First-principles data

According to MACE-MPA-0 (machine-learned potential), AgK₃Cs₂O₂Te (space group P4̄m2, no. 115) has a lowest zone-center optical phonon frequency (negative if imaginary) of 34.58 cm⁻¹.

At the BLYP level, AuLiSe (space group P6₃/mmc, no. 194) (same cell size and shape as LiAuTe) (remark: doubtful: it relaxed to a cell whose proportions differ from the given one's by over 8%) shows a lowest zone-center optical phonon frequency (negative if imaginary) of -159.7 cm⁻¹.

According to GGA-PBEsol, CuYTe₂ (space group P3m1, no. 156) (under biaxial strain of +2.4% in the (101̄0) plane, other dimensions fixed) has a lowest zone-center optical phonon frequency (negative if imaginary) of 63.65 cm⁻¹.

According to PET-OMAD-S (machine-learned potential), YVB4 (space group Pmmm) has a lowest zone-center optical phonon frequency (negative if imaginary) of 245.7 cm⁻¹.

According to PBE+D3(BJ), Al₂GaPAs₂ (space group I4̄m2, no. 119) (under biaxial strain of +3% in the (001) plane, other dimensions fixed) has a lowest zone-center optical phonon frequency (negative if imaginary) of 83.96 cm⁻¹.

According to MACE-MPA-0 (machine-learned potential), ordered PbMgSe₀.₅Te₁.₅ (space group Pmmm, no. 47) has a lowest zone-center optical phonon frequency (negative if imaginary) of -130.9 cm⁻¹.

According to LDA, CsBa2PI2 (space group P-6m2) (+2.25% shear strain between [0001] and [11-20]) has a lowest zone-center optical phonon frequency (negative if imaginary) of 37.66 cm⁻¹.

According to GGA-PBE, W₂Nb (space group I4/mmm, no. 139) ((001) in-plane biaxial strain of -1.6%) has a lowest zone-center optical phonon frequency (negative if imaginary) of 159.6 cm⁻¹.